Computed values

| Crystal | Space group | Case | Method | Nearest-neighbour distance dNN of Pt (neighbour: Sb), charge +1 [Å] | Platinum displacement from the lattice site in the +1 charge state [Å] | Nearest-neighbour distance dNN of Pt (neighbour: Sb), charge 0 [Å] | Platinum displacement from the lattice site in the 0 charge state [Å] | Nearest-neighbour distance dNN of Pt (neighbour: Sb), charge -1 [Å] | Platinum displacement from the lattice site in the -1 charge state [Å] |
|---|---|---|---|---|---|---|---|---|---|
| ordered Ga0.5Al0.5Sb | P-4m2, no. 115 | point defect Pt_{Ga}, alloy with an ordered atomic arrangement | HSE06 | 2.56 | 0.17 | 2.58 | 0.13 | 2.57 | 0.07 |